First-principles data

With revPBE+D3(BJ), we obtain for cadmium on the indium site (Cd_In) in InGaAlN₃ (space group Imm2) (1 of 5 replaced) a net spin moment of the cell of 0.975 μB and a largest spin moment on one atom of 0.081 μB.
Calculations on calcium nitride chloride (Ca₂NCl) (space group R3̄m) with r2SCAN+D3(BJ)-ATM yield a theoretical smallest direct gap of 2.683 eV.
With LDA, we obtain for MoReS₃Se (space group P3m1) (ε_biaxial = -3%, strain plane (0001)) a density of states within about 0.4 eV of the Fermi level of 0.268 states/eV per atom.
Calculations on ordered Sc₀.₈In₀.₂N (space group R3̄m) with LDA yield a volume of 11.2 Å³ per atom.